DFT results

Crystal  Symmetry  Functional  Refractive index at 589 nm in a direction 50° from the a axis  Refractive index along the b axis at 589 nm  Refractive index at 589 nm at 28° to the c axis
Ba4Bi2O  P21/m  r2SCAN shifted to the HSE06 gap + SOC  3.28  3.40  3.32